Crystal & Symmetry & System & Theory & Remark & Surface energy [J/m2] & experiment \\
\hline
YScN$_2$ & #123 & (110)-oriented surface, film 7.1 angstroms in thickness & WC & doubtful: it includes the strain energy of another functional's geometry & 1.19 & - \\
Hf$_2$TiC$_3$ & #139 & (110)-oriented surface, film 11.3 angstroms in thickness & PET-MAD-S 1.6 (machine-learned potential) & - & 1.81 & - \\
rutile MgF2 & P42/mnm & (001) surface, 6.2 Å film & GGA-PBE & - & 0.88 & - \\
MnNbAs2 & P-3m1 & (10-10) surface, 6.2 Å film & GGA-PBEsol & doubtful: it includes the strain energy of another functional's geometry & 1.30 & - \\
Li$_2$CrO$_3$ & #15 & (001)-oriented surface, film 9.3 angstroms in thickness & GGA-PBE & - & 1.18 & - \\
molybdenum & - & (111)-oriented surface, film 8.1 angstroms in thickness & GGA-PBE & doubtful: it includes the strain energy of another functional's geometry & 3.07 & Mo (Im-3m): mean surface energy 1.96 J/m² (solid at melting point) \\
MoP4 & C2/c & (010) surface, 11.1 Å film & GGA-PBE & doubtful: it includes the strain energy of another functional's geometry & 1.97 & - \\
TaVO$_5$ & #31 & (100)-oriented surface, film 5.6 angstroms in thickness & PET-MAD-S 1.6 (machine-learned potential) & - & 0.60 & - \\
titania & #62 & (001)-oriented surface, film 18.0 angstroms in thickness & PBEsol+U & doubtful: it includes the strain energy of another functional's geometry & 0.76 & TiO2 (rutile, P42/mnm): mean surface energy 2.2 J/m² (calorimetry) \\
Fe$_2$Ni$_3$ & #166 & (10-11)-oriented surface, film 6.4 angstroms in thickness & GGA-PBEsol & - & 2.78 & - \\
marcasite-type ruthenium diarsenide & #58 & (100)-oriented surface, film 5.5 angstroms in thickness & PET-OMat-S (machine-learned potential) & - & 1.80 & - \\
ordered Cs$_{0.25}$Rb$_{0.75}$ & #225 & (110)-oriented surface, film 12.0 angstroms in thickness & PET-OMAD-S (machine-learned potential) & - & 0.04 & - \\
CoNiSi$_2$ & #31 & (100)-oriented surface, film 7.9 angstroms in thickness & PET-OMAD-S (machine-learned potential) & - & 2.31 & - \\
ordered CdS$_{0.2}$Se$_{0.8}$ & #44 & (100)-oriented surface, film 4.3 angstroms in thickness & PET-OMat-S (machine-learned potential) & - & 0.22 & - \\
pyrite FeS2 & Pa-3 & (001) surface, 5.3 Å film & GGA-PBE & doubtful: it includes the strain energy of another functional's geometry & 1.09 & - \\
In2NP & P3m1 & (11-20) surface, 9.7 Å film & GGA-PBE & - & 0.35 & - \\
MnP-type platinum monosilicide & - & (100)-oriented surface, film 5.6 angstroms in thickness & PET-OMat-S (machine-learned potential) & - & 1.30 & - \\
Ru$_2$CuAl$_6$ & #12 & (100)-oriented surface, film 16.7 angstroms in thickness & PET-MAD-S 1.6 (machine-learned potential) & - & 1.55 & - \\
CuH2 & P42/mnm & (100) surface, 12.5 Å film & MS2 & doubtful: it includes the strain energy of another functional's geometry & 0.00 & - \\
AuCuSn$_2$ & #164 & (11-20)-oriented surface, film 6.3 angstroms in thickness & PET-OMat-S (machine-learned potential) & - & 0.68 & - \\
thortveitite-type scandium pyrosilicate & - & (110)-oriented surface, film 10.2 angstroms in thickness & GGA-PBEsol & - & 0.96 & - \\
CoCu & #12 & (100)-oriented surface, film 8.2 angstroms in thickness & MEAM (force field) & - & 1.49 & - \\
Pb$_3$GeSn$_2$ & #156 & (11-20)-oriented surface, film 9.5 angstroms in thickness & PET-OMAD-S (machine-learned potential) & - & 0.48 & - \\
ordered Mg$_{0.2}$Cd$_{0.2}$Zn$_{0.6}$S & #160 & (11-20)-oriented surface, film 7.7 angstroms in thickness & DFT-LDA & - & 0.57 & - \\
hexagonal lanthanum oxysulphide & - & (11-20)-oriented surface, film 10.2 angstroms in thickness & GGA-PBEsol & doubtful: it includes the strain energy of another functional's geometry & 0.95 & - \\
B$_2$NP & #156 & (11-20)-oriented surface, film 4.3 angstroms in thickness & GGA-PBE & doubtful: it includes the strain energy of another functional's geometry & 0.40 & - \\
δ-WN & P-6m2 & (11-20) surface, 8.5 Å film & GGA-PBEsol & - & 2.04 & - \\
marcasite FeTe2 & Pnnm & (010) surface, 18.8 Å film & SevenNet-0 (machine-learned potential) & - & 0.57 & - \\
AgAl & #166 & (10-11)-oriented surface, film 7.7 angstroms in thickness & EAM (force field) & - & 1.05 & - \\
tetragonal gadolinium dicarbide & - & (110)-oriented surface, film 5.2 angstroms in thickness & PET-OMat-S (machine-learned potential) & not the ground state & 0.60 & - \\
Ni2GaBi & Pmn21 & (100) surface, 8.1 Å film & SevenNet-0 (machine-learned potential) & - & 0.90 & - \\
iridium ditelluride & #164 & (10-10)-oriented surface, film 13.6 angstroms in thickness & PET-MAD-S 1.6 (machine-learned potential) & - & 0.68 & - \\